r2SCAN+rVV10 with HSE06 band edges gives a tetragonal RbAlF4(100)/M-NdNbO4(110) junction (remark: 4f levels left out) an E_v(RbAlF4) - E_v(NdNbO4) of -3.88 eV and an E_c(RbAlF4) - E_c(NdNbO4) of 0.60 eV.
r2SCAN+rVV10 with HSE06 band edges predicts that a hexagonal BN(0001)/tetragonal KrF2(211) junction has an E_v(BN) - E_v(KrF2) of 2.04 eV and an E_c(BN) - E_c(KrF2) of 2.91 eV.
r2SCAN+rVV10 gives a cubic AlAs(110)/tetragonal AlInP2(112) [zincblende (110)] junction (remark: not checked against measurements) an E_v(AlAs) - E_v(AlInP2) of 0.11 eV and an E_c(AlAs) - E_c(AlInP2) of -0.02 eV.
r2SCAN+rVV10 with HSE06 band edges gives P-3m1 Tm2O2S(0001) on R3m InSe(0001) (remark: 4f levels left out) an E_v(Tm2O2S) - E_v(InSe) of -0.45 eV and an E_c(Tm2O2S) - E_c(InSe) of 2.56 eV.
r2SCAN+rVV10 with HSE06 band edges gives P3121 GeO2(10-11) on Pm-3m Ca3BiN(110) an E_v(GeO2) - E_v(Ca3BiN) of -3.96 eV and an E_c(GeO2) - E_c(Ca3BiN) of 0.77 eV.
r2SCAN+rVV10 with HSE06 band edges gives a monoclinic HfO2(10-1)/rhombohedral RbTbSe2(10-11) junction (remark: 4f levels left out) an E_v(HfO2) - E_v(RbTbSe2) of -1.89 eV and an E_c(HfO2) - E_c(RbTbSe2) of 1.24 eV.
r2SCAN+rVV10 with HSE06 band edges gives a tetragonal HgCdTe2(100) [zincblende (110)]/orthorhombic HfGeTe4(010) junction an E_v(HgCdTe2) - E_v(HfGeTe4) of -0.69 eV and an E_c(HgCdTe2) - E_c(HfGeTe4) of -0.91 eV.
r2SCAN+rVV10 with HSE06 band edges gives a tetragonal CuGaS2(110)/monoclinic Y2SiO5(20-1) junction an E_v(CuGaS2) - E_v(Y2SiO5) of 2.98 eV and an E_c(CuGaS2) - E_c(Y2SiO5) of -1.40 eV.
r2SCAN+rVV10 with HSE06 band edges gives a rhombohedral GeTe(11-20)/polar orthorhombic ZrO2(110) junction an E_v(GeTe) - E_v(ZrO2) of 4.00 eV and an E_c(GeTe) - E_c(ZrO2) of -0.80 eV.
r2SCAN+rVV10 with HSE06 band edges gives a hexagonal AlN(10-10)/rhombohedral AlF3(01-12) junction an E_v(AlN) - E_v(AlF3) of 4.26 eV and an E_c(AlN) - E_c(AlF3) of -0.84 eV.
r2SCAN+rVV10 with HSE06 band edges predicts that an orthorhombic ScAlN2(110) [wurtzite (10-10)]/cubic SrTiO3(110) junction has an E_v(ScAlN2) - E_v(SrTiO3) of 1.67 eV and an E_c(ScAlN2) - E_c(SrTiO3) of 2.54 eV.
r2SCAN+rVV10 predicts that a chalcopyrite-type ZnSnSb2(100)/cubic GaSb(100) junction, lattice match 2 (remark: not checked against measurements) has an E_v(ZnSnSb2) - E_v(GaSb) of 0.11 eV and an E_c(ZnSnSb2) - E_c(GaSb) of -0.13 eV.